Simulation summary

| Compound | Symmetry | System | Functional | Work function [eV] |
|---|---|---|---|---|
| NaMoO3 | Pnma | (110) surface plane | r²SCAN | 4.04 |
| ZrCo2Si2 | Pbcm | (111) surface plane | r²SCAN | 3.72 |